{"compound": "orthorhombic CoO₉Pb₃Ta₂", "space_group": "#35", "method": "r2SCAN", "maximum site-projected spin moment [μB]": 2.650}